Simulation summary

* α-quartz SiO2 (P3121), B substituting for Si, 16.7% B: PBE M_tot per cell 1 μB, maximum spin magnetic moment on a single atom 0.196 μB
* NiCO3 (R-3c), point defect N_{O}, dopant: N, 8.33%: PBE (remark: not the ground state) M_tot per cell 7 μB, maximum spin magnetic moment on a single atom 1.607 μB
* MgSiO3 (R32), point defect Ga_{Si}, on 1 of 8 sublattice sites: PBE M_tot per cell 0.999 μB, maximum spin magnetic moment on a single atom 0.116 μB
* LuScSi2O7 (C2), point defect Cl_{O} (site 4 of 4), on 1 of 21 sublattice sites: r2SCAN M_tot per cell 1 μB, maximum spin magnetic moment on a single atom 0.447 μB
* 8H-ZnS (P63mc), neutral Zn vacancy (site 3 of 4), 48-atom cell: PBE+D3(BJ) (remark: doubtful: the moment doesn't fit the electron count, so bands are partly filled on this k-mesh) M_tot per cell 0.874 μB, maximum spin magnetic moment on a single atom 0.168 μB
* Bi2InSbS2Te4, neutral point defect Bi_{Te} (site 4 of 4) in a sheet, 20-atom supercell: LAK M_tot per cell 1 μB, maximum spin magnetic moment on a single atom 0.280 μB
* ThMnSe3 (Cmcm), point defect P_{Se} (5-fold site), dopant: P, 16.7%: HSE06 (remark: not the ground state) M_tot per cell 7 μB, maximum spin magnetic moment on a single atom 4.228 μB
* Al4P3Sb (R3m), neutral point defect V_{Al} (site 4 of 4), 32-atom supercell: r2SCAN+rVV10 (remark: doubtful: the moment doesn't fit the electron count, so bands are partly filled on this k-mesh) M_tot per cell 1.222 μB, maximum spin magnetic moment on a single atom 0.273 μB
* Mg3H4O5 (P-3m1), Sb substituting for Mg (site 1 of 2), 1 in 12: PBEsol M_tot per cell 1 μB, maximum spin magnetic moment on a single atom 0.734 μB
* alpha-Si3N4, point defect C_{N} (site 4 of 4), on 1 of 16 sublattice sites: PBE (remark: doubtful) M_tot per cell 1 μB
* ScAlO3 (R3c), point defect Si_{Al}, on 1 of 8 sublattice sites: PBE M_tot per cell 0.999 μB, maximum spin magnetic moment on a single atom 0.162 μB
* WMo3S3Se5 (P3m1), point defect As_{Se} (site 3 of 5), dopant: As, 20%: PBE (remark: doubtful) M_tot per cell 0.432 μB, maximum spin magnetic moment on a single atom 0.260 μB